DD-RSH-CAM predicts that Cu incorporated on the Mo sublattice (Cu_Mo) in 2H-MoSe2 (remark: less sure for a partly filled d or f shell; this method missed its lab check) has an acceptor ionization energy (0/-) of 0.31 eV, a transition level ε(0/-) measured down from the CBM of 1.08 eV, a transition level ε(-/2-) measured from the VBM of 1.03 eV and a transition level ε(-/2-) measured down from the CBM of 0.36 eV.
PBEsol ΔSCF on HSE06 geometries predicts that an Al atom (bonded to 5 O at 1.83 to 2.03 Å; 1.8 Å from the defect's centre; 1.7 Å into the amorphous Al2O3 from the interface) at an O vacancy (charge +2; 0.1 Å into the amorphous Al2O3 from the interface) in a stack of a-ZrO2-coated a-Al2O3 (remark: atoms' shifts narrowly missed their lab check; one small model of the interface; includes a wider rearrangement of the stack; atoms move off their sites; the defect has rebonded away from its first site; the frozen core made Al's shifts 12% off in test molecules) has an Al 2p binding energy shift relative to the average inside the defect-free amorphous Al2O3 of 0.67 eV, an Al 2p binding energy shift due to initial-state effects, relative to the line averaged over the interior of the amorphous Al2O3 before the defect is introduced of 0.90 eV and a final-state shift ΔEFS(Al 2p) vs. the mean line inside a-Al2O3 without the defect of -0.23 eV.
ωB97M-V/SMD//B3LYP-D4 gives the second transition state in the aqueous cleavage of the Si-O bond of Si(GeH3)3-OH (a cluster model of SiGe) by water (helped by H3PO4) (3 further explicit waters, etchant at 1 mol/L, associative path; at this point: Si-O breaks and 2 H transfers) a Wiberg bond order (WBO) of the silicon–oxygen bond to the leaving group of 0.20, a q_IAO(central Si) of 0.52 e and an IAO partial charge of the leaving oxygen atom of -0.74 e.
r2SCAN molecular dynamics predicts that the recoil ejection of Cl from the surface of initially bare cubic TaN(100), then modified (added Cl: 1.3 per nm²) (0.77 nm² slab at 0 K, outermost Cl launched along the outward normal, 1 bond to substrate Ta) (remark: not checked against measurements; the fragment may still share charge with the slab where its flight was stopped) has a min. recoil energy required for ejection of 4.53 eV and a recoil threshold in units of the frozen-atom removal energy of 0.97.
r2SCAN+rVV10 gives the band of the Hf-O stretch of OH bonded to Hf (mixed with the Hf-O stretch of O bonded to Hf and Ti; Hf-O stretch of OH bonded to Hf and Ti; one mode per cell) at the reacting site after the step Hf-O-H* + TiCl4 → Hf-O-TiCl3* + HCl (earlier: HfCl4 binds at O-H and loses Cl as HCl, then H2O replaces the grafted group's Cl with OH, releasing HCl (three times)) on α-cristobalite SiO2(101) surface with 4.9 single silanol groups per nm² (slab model with a cell area of 1.6 nm²) (remark: the product may have lower forms; less sure, as it couples to atoms that were held) a contribution of the assigned motion to the band of 33 %.
LAK ΔSCF on r2SCAN geometries gives the amorphous phase of In-Ga-Zn-O with 2:1:1 cation stoichiometry (quenched sample no. 8, free of defects) (remark: such values missed their lab check; a learned potential made the glass) a change in the mean O 1s − In 3d binding energy difference relative to crystalline In2O3 of 0.08 eV, an offset of the mean oxygen 1s minus gallium 2p binding-energy difference from the crystalline beta-Ga2O3 value of -0.42 eV and a change in the mean O 1s − Zn 2p binding energy difference relative to crystalline ZnO of -0.51 eV.
optB86b-vdW on r2SCAN geometries gives Hf diffusion by exchange with a vacancy in NbN (No. 187) (Nb-site substitutional–vacancy pair, vacancy also on the Nb site) (remark: the same calculation in r2SCAN missed its lab check) a diffusion activation energy at constant vacancy concentration of 2.77 eV.
DFT-r2SCAN gives an O atom (bonded to 4 In; to 3 In without the defect; 2.98 Å from the defect) at an O vacancy holding two H (charge +2; as one H on metal and a hydroxyl; the missing O was bonded to 2 In and 1 Ga; nearest metals Ga at 1.8 Å, In at 2.0 Å, In at 2.3 Å, In at 3.2 Å and In at 3.5 Å) in amorphous In-Ga-Zn oxide (In:Ga:Zn = 10:1:1) (remark: such values missed their lab check; a learned potential made the glass) a ¹⁷O quadrupole coupling constant (C_Q) of -1.95 MHz and an EFG tensor asymmetry of 0.66.
DFT (LDA) predicts that polar orthorhombic (Pca21) ZrO2 with uncompensated vacancies on 1.56% of the O sites (clamped to the polar phase's (001) plane at -2% biaxial strain, in its own lowest orientation, Zr32O63 cell) (remark: not checked against measurements) has an energy relative to the polar orthorhombic Pca2_1 film of -22.6 meV per formula unit.
RPBE predicts that Ru at the coincidence interface of Mo(110) with bcc Ta(110) (one solute atom per 0.63 nm², matched at 9:8 surface cells, rotated by 19.5°, Ta strained by 1.1% and 1.1%) (remark: the same calculation in r2SCAN missed its lab check; an idealized interface, with no sites tried inside the Ta; an atom of the conductor has entered the other material) has a solute-induced change in the work of separation per solute atom in the Rice-Wang model, solute on the Ta side after fracture (negative = embrittling) of -0.69 eV.
DFT-r2SCAN gives NaCl (Fm-3m) (in tension along [111], other stresses relaxed) (remark: past the first instability in r2SCAN) a relative change in volume ΔV/V0 under 52.5% tensile strain of 53.8 %, a relative change in volume ΔV/V0 under 55% tensile strain of 58.4 %, a relative change in volume ΔV/V0 under 57.5% tensile strain of 63.4 % and a relative change in volume ΔV/V0 under 60% tensile strain of 68.7 %.
PBEsol on r2SCAN geometries predicts that Zr incorporated on the Nb sublattice (Zr_Nb) in NbAl3 (No. 139) (remark: not checked against measurements) has a dissolution energy of Zr with elemental bulk Zr and Nb as reference states of -0.04 eV.
DFT-r2SCAN gives an added fluorine atom in amorphous W2C (averaged over cells) (remark: not checked against measurements; the glass itself settled at a site, which makes this unsure; a most stable site has a host atom moved to another place, and a lower one may have been missed; the search's rougher settings may have chosen the wrong site or path; the chain of hops may not join up in DFT; an unconverged hop may be higher; a learned potential made the glass) a ΔZPE of the diffusion activation energy of 0.00 eV.
LAK on r2SCAN geometries gives an In atom (bonded to 5 O; 2.05 Å from the defect) at an O vacancy (charge 0; the missing O was bonded to 2 In and 1 Ga; nearest metals Ga at 1.4 Å, In at 2.0 Å, In at 2.0 Å, Ga at 3.1 Å and Zn at 3.1 Å) in underdense amorphous InGaZnO4 of density 4.75 g/cm³ (remark: such values missed their lab check, which had only other elements; a learned potential made the glass) a ¹¹⁵In quadrupolar coupling constant C_Q of 202 MHz.
RPBE on r2SCAN geometries gives interstitial In in ZrB2 (P6/mmm) (remark: not checked against measurements; may not be converged with the cell's size; it pushes an atom of B off its site) a heat of solution of In from bulk indium of 11.39 eV.
rev-vdW-DF2 gives the reaction Al(N(CH3)2)3* → Al(N(CH3)2)2* + N(CH3)2* on Al/Cu-terminated θ-CuAl2(101) a r(Al···N) of the scissile bond in the transition structure of 3.08 Å, an imaginary frequency of the transition state (magnitude, rigid slab) of 112 1/cm, a net Bader charge on the adsorbate in the activated complex of -0.41 e and an E_ZPE(TS) − E_ZPE(IS) of -0.03 eV.